According to r2SCAN+rVV10, Ta35AgTe5Se5 (I4) has an atomic volume of 20.2 A^3/atom. At the r2SCAN level, Li2MgCdTe2Br2 (Pmc21, orthorhombic) shows an atomic volume of 30.5 A^3/atom. At the r2SCAN+rVV10 level, SnGeSbTe (R-3m, rhombohedral) shows an atomic volume of 28.6 A^3/atom. According to r2SCAN+rVV10, Hg3As4O12I2 (P-1, triclinic) has an atomic volume of 16.5 A^3/atom. According to r2SCAN, BeSi4O9 (C2, monoclinic) has an atomic volume of 11.8 A^3/atom. According to r2SCAN, YPtNbO6 (P-31c, trigonal) has an atomic volume of 12.8 A^3/atom. At the r2SCAN+rVV10 level, Na3Sn2GeP3 (Cm, monoclinic) shows an atomic volume of 24.3 A^3/atom. According to r2SCAN+rVV10, Ta3Se (P4/nmm, tetragonal) has an atomic volume of 18.7 A^3/atom. At the r2SCAN level, Sc4O4N (R-3m, rhombohedral) shows an atomic volume of 11.2 A^3/atom. At the r2SCAN+rVV10 level, Ga4SnSb2Se (I-42m, tetragonal) shows an atomic volume of 27.5 A^3/atom. According to r2SCAN+U, W9PoO30 (P1, triclinic) has an atomic volume of 13.2 A^3/atom. At the r2SCAN+rVV10 level, Ta7Se2S (Cm, monoclinic) shows an atomic volume of 18.5 A^3/atom.